Simulation summary

According to the Bethe-Salpeter equation (on r2SCAN's bands), Sr2CaTeO6 [P21/c] (gap: HSE06) has a binding energy of the lowest singlet exciton by the Bethe-Salpeter equation of 1.199 eV, a height of the first bright exciton above the lowest singlet of 838 meV, a separation of the lowest singlet from the first that isn't dark of 722 meV and a height of the lowest singlet exciton above the lowest triplet of 304.4 meV.
According to r2SCAN, against HSE06's band edges, the C<sub>N</sub> defect in wurtzite gallium nitride [#186] has a defect's deepest level, from the nearer band edge of 0.98 eV and a height of C's acceptor level above the valence-band top of 0.98 eV.